DFT results

Compound & Method & Remark & Result \\
\hline
Al(CH$_3$)I$_2$(ads) → Al(CH$_3$)I(ads) + I(ads) on the Mo(110) surface & rev-vdW-DF2 & the path may not begin at the reactant's pose & Al-I distance in the transition state (breaking bond) 2.66 Å; magnitude of the transition state's imaginary frequency (rigid slab) 12 cm-1; net Bader charge on the adsorbate in the transition state -0.03 e; zero-point correction to the forward barrier -0.01 eV \\
dissociation of Al(N(CH$_3$)$_2$)3I* into Al(N(CH$_3$)$_2$)3* and I* on Al/Sc-terminated Al$_3$Sc(111) & rev-vdW-DF2 & - & Al-I distance in the transition state (breaking bond) 3.07 Å; magnitude of the transition state's imaginary frequency (rigid slab) 38 cm-1; net Bader charge on the adsorbate in the transition state -0.96 e; zero-point correction to the forward barrier -0.06 eV \\
elementary step AlI* → Al* + I* on Al/Ni-terminated NiAl(110) & rev-vdW-DF2 & - & Al-I distance in the transition state (breaking bond) 2.98 Å; magnitude of the transition state's imaginary frequency (rigid slab) 29 cm-1; net Bader charge on the adsorbate in the transition state 0.32 e; zero-point correction to the forward barrier -0.02 eV \\
the reaction AlCpI* → Al(Cp)* + I* on Al-terminated θ-CuAl2(001) & rev-vdW-DF2 & the saddle has no imaginary mode on a rigid slab & Al-I distance in the transition state (breaking bond) 3.08 Å; zero-point correction to the forward barrier -0.06 eV \\